DFT results

Calculations on the rhombohedral Sn₃Cu₂Au(112̄0) surface in #148 (10.9 Å film) with optB88-vdW yield an average DOS within approximately ±0.2 eV of the Fermi level of 0.404 states/eV per atom. Calculations on a Naᵢ× center in trigonal ThNa₂F₆ in #162 (27-atom cell) with mBEEF yield a computed maximum gap around the Fermi energy of 7.578 eV and a computed energy gap between occupied and unoccupied states of 0.000 eV.